Computed values

When an antipolar Pbca HfO2 (001) slab in vacuum (6 cation layers) (ε_∥ = -3% (biaxial), both faces clean, (hkl) in the 10.0 × 5.2 × 5.0 Å setting) is calculated with one-shot HSE06 on r²SCAN+rVV10 orbitals and geometries (remark: not checked against measurements; the k-mesh can miss a band edge), the χ (bulk CBM, two-surface average) is 1.98 eV.

When an isolated slab with 6 metal-atom layers built from bulk ferroelectric Pca21 ZrO2 in the (010) orientation (polar c axis, 1 O replaced with Cl (2 Cl per O) on each face of a 27 Å² surface cell) is calculated with HSE06 on r²SCAN+rVV10 geometries (remark: not checked against measurements; the k-mesh can miss a band edge), the χ (bulk CBM, two-surface average) is 4.18 eV.

We ran one-shot HSE06 on r²SCAN+rVV10 orbitals and geometries on a free-standing (010) film of 6 cation layers cut from polar orthorhombic (Pca21) Hf0.5Zr0.5O2 (polar axis c, Hf and Zr in alternate planes, 1×2 cell, bare) (remark: not checked against measurements; it may have no barrier to the lower form; only metastable; the k-mesh can miss a band edge) and found that its χ (bulk CBM, two-surface average) is 2.68 eV.